{"compound": "BaSnZr2O6", "space_group": "I-42m, tetragonal", "method": "PBE", "remark": "doubtful", "electron effective mass [electron masses]": 0.52}